First-principles data

Compound	System	Theory	Remark	H–Cl separation at the saddle point for the bond that forms [angstrom]	W–O separation at the saddle point for the bond that forms [angstrom]	dTS(O–H) of the bond cleaved in the reaction [angstrom]	dTS(W–Cl) of the bond cleaved in the reaction [angstrom]	Lower bound on the saddle-point imaginary frequency [1/cm]
amorphous Al2O3 with 7.2 OH per 100 Å² of surface	reaction O-H* + WCl5 → O-WCl4* + HCl, 1.11 nm² cell	r²SCAN+rVV10	one patch of a glass that a learned potential made; the slab has a lower form	1.49	1.86	1.29	2.69	859